With transition-state theory on ωB97M-V//r2SCAN+rVV10, we obtain for the reaction O-[C4H12NSi]* + HfCp(NMe2)3 → O-Hf(C5H5)(NMe2)2* + [C4H12NSi]NMe2 (HfCp(NMe2)3 = (cyclopentadienyl)tris(dimethylamido)hafnium) at a full inhibitor layer of bis(dimethylamino)dimethylsilane (bound by SiMe2(NMe2)2 + H* → SiC4H12N* + C2H7N; 2.1 per nm²) on amorphous SiO$_2$ with 4.1 OH/nm² (1.45 nm² slab cell, gas phase at 10 Pa) (remark: not checked against measurements; an unconfirmed saddle; one patch of a glass that a learned potential made; the slab has a lower form; with estimated vibrations) a log10 of the net turnover frequency in s⁻¹ at 150 °C, neglecting competing reactions of -24.1, a log10 of the net turnover frequency in s⁻¹ at 250 °C, neglecting competing reactions of -20.5 and a log10 of the net turnover frequency in s⁻¹ at 350 °C, neglecting competing reactions of -18.1.
Calculations on the reaction N-H* + HfCl4 → N-HfCl3* + HCl at a full inhibitor layer of benzotriazole (bound by benzotriazole + NH2* → C6H4N3* + NH3; 3.4 per nm²), less one molecule per cell, on amorphous Si3N4 with 4.3 NH2 and 4.3 NH per nm² (1.16 nm² cell, gas at 10 Pa) with transition-state theory on rev-vdW-DF2//r2SCAN+rVV10 (remark: not checked against measurements; from a constrained structure, not a true saddle; its edge-sharing tetrahedra may be unusually reactive; one patch of a glass that a learned potential made; the slab has a lower form; with estimated vibrations) yield a log10 of the net turnover frequency in s⁻¹ at 150 °C, neglecting competing reactions of -3.3, a log10 of the net turnover frequency in s⁻¹ at 250 °C, neglecting competing reactions of -2.7 and a log10 of the net turnover frequency in s⁻¹ at 350 °C, neglecting competing reactions of -2.5.